Calculations on the reaction 1/2 H2(g) → H(surface) on Al(110) slab, initially bare, with H surface coverage of 8.9 atoms per square nanometre (0.90 nm^2 surface supercell) with rev-vdW-DF2//r²SCAN+rVV10 (remark: r2SCAN+rVV10 missed its lab check; a rebuilt layer, which a real surface needn't reach) yield a coverage-averaged reaction energy, 0 → this coverage of 0.01 eV and an average reaction energy from 6.7 per nm² to this coverage of 0.05 eV.
Calculations on the reaction 1/2 H2(g) → H(surface) on H adsorbed on clean diamond C(100)-2×1 with unbuckled dimers, 11.9 atoms/nm² (1.01 nm^2 surface supercell) with rev-vdW-DF2//r²SCAN+rVV10 (remark: r2SCAN+rVV10 missed its lab check on metals; r2SCAN+rVV10's magnetism here may be an artefact) yield a coverage-averaged reaction energy, 0 → this coverage of -1.90 eV and an average reaction energy from 7.9 per nm² to this coverage of -1.83 eV.
With rev-vdW-DF2//r²SCAN+rVV10, we obtain for the reaction NH2(surface) + HCl(g) → Cl(surface) + NH3(g) on NH<sub>2</sub>/NH-bearing a-Si<sub>3</sub>N<sub>4</sub> in a rearranged geometry after 0.9 NH<sub>2</sub> → Cl substitutions per nm² (1.16 nm^2 surface supercell) (remark: not checked against measurements; its edge-sharing tetrahedra may be unusually reactive; one patch of a glass that a learned potential made) a coverage-averaged reaction energy, 0 → this coverage of -0.57 eV.
With rev-vdW-DF2//r²SCAN+rVV10, we obtain for the reaction HCl(g) → HCl(surface, split or whole) on hydroxylated α-Al<sub>2</sub>O<sub>3</sub>(0001) (15.3 nm⁻² bridging OH) with 5.8 nm⁻² adsorbed HCl (1.37 nm^2 surface supercell) (remark: not checked against measurements) a coverage-averaged reaction energy, 0 → this coverage of -0.65 eV and an average reaction energy from 4.4 per nm² to this coverage of -0.56 eV.